According to LAK, SnGe (P63mc) (remark: doubtful: it includes the strain energy of another functional's geometry) has a ΔE (vs. F222 phase) of -389.5 meV/atom.